Simulation summary

Within DFT-r2SCAN, the (211) surface of NiPtAl2 (Fm-3m) (no spin) is found to have a work function Φ of 4.59 eV.